Task: estimate the transition-state theory on r2SCAN+rVV10 result for the reaction Ru(EtCp)(dmpd) → C14H19Ru* + H* (by C-H scission; Ru(EtCp)(dmpd) = (2,4-dimethylpentadienyl)(ethylcyclopentadienyl)ruthenium) at a full inhibitor layer of butanethiol (bound by BuSH → C4H9S* + ½ H2; 5.7 per nm²), less one molecule per cell, on bare Ru(0001) (1.57 nm² cell, gas at 10 Pa) (remark: not checked against measurements; a higher saddle may lie on the way; with estimated vibrations).
Answer: Arrhenius activation energy of the reaction from the adsorbed state (250 °C) 2.19 eV, log10 of the prefactor of the reaction from the adsorbed state in s⁻¹ (250 °C) 14.0, log10 of the rate constant of the reaction from the adsorbed state in s⁻¹ (250 °C) -7.2, log10 of the reverse rate constant in s⁻¹ (250 °C) 9.4 and log10 of the reaction probability per collision (250 °C) -21.1

Task: estimate the transition-state theory on optB88-vdW//r2SCAN+rVV10 result for the reaction [C2H3O2]* + MoCl5 → Cl* + [C2H3O2]MoCl4 at a full inhibitor layer of acetic acid (bound by AcOH + OH* → C2H3O2* + H2O; 3.4 per nm²) on amorphous SiO$_{2}$ with 4.1×10¹⁴ OH/cm² (1.45 nm² slab cell, gas phase at 10 Pa) (remark: not checked against measurements; from a constrained structure, not a true saddle; one patch of a glass that a learned potential made; the slab has a lower form; with estimated vibrations).
Answer: Arrhenius activation energy of the reaction from the adsorbed state (400 °C) 1.72 eV, log10 of the rate constant of the reaction from the adsorbed state in s⁻¹ (400 °C) 0.3, log10 of the reverse rate constant in s⁻¹ (400 °C) 1.3 and log10 of the reaction probability per collision (400 °C) -8.6

Task: estimate the transition-state theory on optB88-vdW//r2SCAN+rVV10 result for the reaction Ru(chd)(CO)3 → C9H7O3Ru* + H* (by C-H scission, on the surface's metal atoms; Ru(chd)(CO)3 = tricarbonyl(1,3-cyclohexadiene)ruthenium) at a full inhibitor layer of butanethiol (bound by BuSH → C4H9S* + ½ H2; 5.6 per nm²) on clean TiN(100) surface (1.78 nm² slab cell, gas phase at 10 Pa) (remark: not checked against measurements; from a constrained structure, not a true saddle; its electronic state is in doubt; the inhibitors move aside, over an unknown barrier; the reference layer relaxed to a lower form; with estimated vibrations).
Answer: Arrhenius activation energy of the reaction from the adsorbed state (250 °C) 5.40 eV and log10 of the rate constant of the reaction from the adsorbed state in s⁻¹ (250 °C) -39.7

Q: What does transition-state theory on rev-vdW-DF2//r2SCAN+rVV10 give for the reaction RuO4 → RuO4* (in which the surface's Si-N bond parts) at a full inhibitor layer of CF3COOH (bound by CF3COOH + NH2* → C2O2F3* + NH3; 3.4 per nm²), less one molecule per cell, on amorphous Si$_{3}$N$_{4}$ with 4.3×10¹⁴ cm⁻² NH$_{2}$ and 4.3×10¹⁴ cm⁻² NH (1.16 nm² slab cell, gas phase at 10 Pa) (remark: not checked against measurements; a lower path may exist; a structure isn't fully relaxed; from a constrained structure, not a true saddle; its edge-sharing tetrahedra may be unusually reactive; one patch of a glass that a learned potential made; the slab has a lower form; with estimated vibrations)?
A: The Arrhenius activation energy of the reaction from the adsorbed state (250 °C) is 4.67 eV, the log10 of the rate constant of the reaction from the adsorbed state in s⁻¹ (250 °C) is -32.7 and the log10 of the reaction probability per collision (250 °C) is -44.8.

Task: estimate the transition-state theory on ωB97M-V//r2SCAN+rVV10 result for the reaction [C2H3O2]* + WF6 → F* + [C2H3O2]WF5* at a full inhibitor layer of acetic acid (bound by AcOH + OH* → C2H3O2* + H2O; 5.4 per nm²) on amorphous Al$_{2}$O$_{3}$ with 7.2×10¹⁴ OH/cm² (1.11 nm² slab cell, gas phase at 10 Pa) (remark: not checked against measurements; an unconfirmed saddle; one patch of a glass that a learned potential made; other bonds change too; the reference layer relaxed to a lower form; the slab has a lower form; with estimated vibrations).
Answer: Arrhenius activation energy of the reaction from the adsorbed state (400 °C) 1.44 eV, log10 of the rate constant of the reaction from the adsorbed state in s⁻¹ (400 °C) 2.5, log10 of the reverse rate constant in s⁻¹ (400 °C) 6.6 and log10 of the forward rate per site in s⁻¹, ignoring the reverse reaction (400 °C) -8.2

Task: estimate the transition-state theory on optB88-vdW//r2SCAN+rVV10 result for the reaction PhNMe2 → C8H10N* + H* (by C-H scission; PhNMe2 = N,N-dimethylaniline) on bare Mo(110) (1.12 nm² cell, gas at 10 Pa) (remark: r2SCAN+rVV10 missed its lab check on sticking probabilities).
Answer: Arrhenius activation energy of the reaction from the adsorbed state (250 °C) 0.84 eV, log10 of the rate constant of the reaction from the adsorbed state in s⁻¹ (250 °C) 5.3, log10 of the reverse rate constant in s⁻¹ (250 °C) -0.9 and log10 of the reaction probability per collision (250 °C) 0.0

Q: What does transition-state theory on optB88-vdW//r2SCAN+rVV10 give for the reaction Ru(EtCp)2 → C14H17Ru* + H* (by C-H scission; Ru(EtCp)2 = bis(ethylcyclopentadienyl)ruthenium) at a full inhibitor layer of acetic acid (bound by AcOH → C2H3O2* + ½ H2; 6.7 per nm²), less one molecule per cell, on clean (111) facet of Cu (1.48 nm² slab cell, gas phase at 10 Pa) (remark: not checked against measurements; an unconfirmed saddle; the inhibitors move aside, over an unknown barrier; with estimated vibrations)?
A: The Arrhenius activation energy of the reaction from the adsorbed state (250 °C) is 1.73 eV, the log10 of the rate constant of the reaction from the adsorbed state in s⁻¹ (250 °C) is -2.8, the log10 of the reverse rate constant in s⁻¹ (250 °C) is 9.9 and the log10 of the reaction probability per collision (250 °C) is -13.6.

Q: What does transition-state theory on r2SCAN+rVV10 give for the reaction aniline → NHPh* + H* (by N-H scission) on clean (110) facet of W (1.13 nm² slab cell, gas phase at 10 Pa) (remark: this method missed its lab check on sticking probabilities)?
A: The Arrhenius activation energy of the reaction from the adsorbed state (250 °C) is 0.76 eV, the log10 of the prefactor of the reaction from the adsorbed state in s⁻¹ (250 °C) is 13.5, the log10 of the rate constant of the reaction from the adsorbed state in s⁻¹ (250 °C) is 6.2, the log10 of the reverse rate constant in s⁻¹ (250 °C) is 2.2 and the log10 of the reaction probability per collision (250 °C) is 0.0.

Q: What does transition-state theory on r2SCAN+rVV10 give for the reaction O-H* + BCl3 → O-BCl2* + HCl on amorphous HfO$_{2}$ with 6.7×10¹⁴ OH/cm² (1.19 nm² slab cell, gas phase at 10 Pa) (remark: this method missed its lab check on sticking probabilities; includes a surface proton's move; one patch of a glass that a learned potential made; the products lie above the transition state; the saddle covers only an earlier part of the step; with estimated vibrations)?
A: The Arrhenius activation energy of the reaction from the adsorbed state (250 °C) is 0.31 eV, the log10 of the prefactor of the reaction from the adsorbed state in s⁻¹ (250 °C) is 13.2 and the log10 of the rate constant of the reaction from the adsorbed state in s⁻¹ (250 °C) is 10.2.